Computed values

An O atom (of a hydroxyl; neighbours Zn at 1.86 Å (which has 3 O), Zn at 1.96 Å (5 O); H at 0.983 Å; 0.98 Å from the defect) at interstitial H (charge +1; as a hydroxyl; nearest metals Zn at 2.3 Å, Zn at 2.4 Å, Ga at 2.5 Å, Ga at 2.8 Å and In at 3.2 Å) in amorphous InGaZnO4 (cooled at 270 K/ps) (1 eV broadening, energy scale calibrated to ZnO's measured peak) was studied in r2SCAN with a full core hole (remark: such values missed their lab check; a learned potential made the glass), where its onset of the O K-edge absorption (where the cross-section reaches 0.25 Mb) equals 533.22 eV, its centroid of the O K-edge absorption (over 528 to 548 eV) equals 539.55 eV, its peak energy of the O K-edge absorption (1st of 3 peaks) equals 537.1 eV, its peak energy of the O K-edge absorption (2nd of 3 peaks) equals 539.9 eV and its peak energy of the O K-edge absorption (3rd of 3 peaks) equals 545.1 eV.